Computed values

clean m-HfO2(-111), surface Hf atom (bonded to 6 O, and to S of the adsorbate; 1.1 Å below the adsorbate-free surface's top heavy atom) beside intact adsorbed EtSH, surface concentration Γ = 0.76 nm⁻² | r2SCAN ΔSCF on r2SCAN+rVV10 geometries (remark: its lab check passed, but had no case like this; at best metastable, as a reacted form is lower; less sure for a transition metal in a compound) | hafnium 4f7/2 core-electron binding energy shift (ΔCEBE) from the same level in the substrate: 0.15 eV | initial-state term of ΔEB(Hf 4f7/2) relative to the substrate line: 0.16 eV | screening component of the substrate-referenced hafnium 4f7/2 binding-energy shift: -0.01 eV